tetragonal SnF4 (001) on tetragonal Ca4Bi2O (001) / r2SCAN+rVV10 / W_sep: 1.06 J m-2 / shortest interfacial contact distance: 2.14 angstrom / interface dipole barrier: 2.90 eV
1L-arsenene on a graphite electrode / r2SCAN+rVV10 / unrelaxed work of separation W_sep: 0.270 J m-2 / interlayer distance: 3.56 angstrom / contact work function: 4.30 eV / sheet-induced vacuum level shift: 0.325 eV